| formula | space group | case | theory | remark | defect–defect interaction energy (negative if attractive) [eV] |
|---|---|---|---|---|---|
| V₄O₉N | P1, no. 1 | intermediate defect pair | LDA+U | doubtful: it includes the strain energy of another functional's geometry | -4.387 |